DFT results

When double perovskite TaScBa2O6 is calculated with r2SCAN, the volume is 14.1 Å³ per atom.